| formula | space group | system | theory | result |
|---|---|---|---|---|
| Hg3Zn2Te5 | C2 | (100) facet, 15.0 Å thick film | optB88-vdW | E_vac − E_CBM 4.55 eV |
| SrAuAs | P-6m2 | substitutional zinc on the gold site (Zn_Au) (site 2 of 2), substitution level 1/12 | r²SCAN | density of states N(E) averaged over approximately E_F ± 0.4 eV 0.190 states/eV per atom |